First-principles data

Within HSE06, NiTi martensite (+3.6% [100]/[010] shear strain) is found to have a lowest zone-center optical phonon frequency (negative if imaginary) of 162.4 cm-1.